Formula, Space group, System, Method, Mean atomic volume [Å3/atom]
CdPb₃Te₄, "R3̄m, #166", "biaxial ε∥ = -2.4%, (0001) plane", DFT (PBEsol), 31.0